Cd2Zn5S7 [R3m] / Stillinger-Weber (force field) / second-order elastic constant C44: 27.05 GPa / VRH Poisson's ratio: 0.322 / longitudinal sound velocity vl (polycrystalline): 5.366 km/s / aggregate shear-wave velocity VS: 2.748 km/s / elastic Debye temperature θD: 331.5 K
PtPd2Ni6 [C2/m] / AM05 / net magnetization: 0.57 μ_B/atom